| Compound | Case | Method | Mean in-plane Young's modulus of the sheet [N/m] |
|---|---|---|---|
| MoSe2 | nanosheet | DFT-LDA | 118.5 |
| Hf2N2ClBr | nanosheet | DFT (PBE) | 127.2 |
| MoTe2 | nanosheet | SevenNet-0 (machine-learned potential) | 44.22 |
| BiSbSe3 | nanosheet | DFT-LDA | 70.78 |